First-principles data

PBEsol run on Ba2MnMoSe6 (barium manganese molybdenum selenide) [I4/m, No. 87] (remark: not the ground state; doubtful: the average over energy may be far from the value at the Fermi level itself, and can even change the other way) finished: average DOS within approximately ±0.2 eV of the Fermi level = 0.463 states/eV per atom